DFT results

* shorted metal-ferroelectric-metal structure of Pca2_1 Hf0.5Zr0.5O2(001) with Ti-terminated TiN(111) as top and bottom electrodes, 8 cation planes thick, ordered alloy, rock-salt TiN strained to fit the film, abrupt single-domain model, polarization counted from cubic fluorite, with Hf in place of all the outermost cations at its top interface, polarized toward the top interface: PBEsol on r²SCAN+rVV10 geometries (remark: not checked against measurements) out-of-plane electric field Ez inside the film (negative if antiparallel to P) 0.7 MV/cm